ferroelectric orthorhombic ZrO2, (100) surface, 10.6 Å film
functional: PBE
calculated band-gap energy: 3.75 eV
observed: ZrO2 (phase not stated): band gap = 5.8 eV (gate oxide)

tetragonal SiS2 in I-42d, (110) surface, 6.0 Å film
functional: PBE+D3(BJ)
calculated minimum direct band gap: 2.287 eV